First-principles data

| crystal | system | theory | remark | result |
|---|---|---|---|---|
| SiH4* → SiH3* + H* over Si-terminated NbSi2(10-12) in the presence of 7.8 CH3O per nm² | supercell area of 1.53 nm² | r²SCAN+rVV10//rev-vdW-DF2 | the same calculation in rev-vdW-DF2 missed its lab check on clean surfaces' barriers; the surface itself rearranges; the layer rearranges into a higher form than its reference, and a lower one may exist; no saddle was found on the path | E_max(proposed path) − E(separately adsorbed products) 0.52 eV; E_max of the proposed path vs. gas-phase reactant 0.35 eV |
| Si2H6* → 2 SiH3* on F-precovered Mo(110) (7.1 F/nm²) | supercell area of 1.12 nm² | optB88-vdW//rev-vdW-DF2 | the same calculation in rev-vdW-DF2 missed its lab check on clean surfaces' barriers; the layer rearranges into a higher form than its reference, and a lower one may exist; an adsorbed state may be short-lived; no saddle, and the path may rise further | E_max(proposed path) − E(separately adsorbed products) 0.01 eV |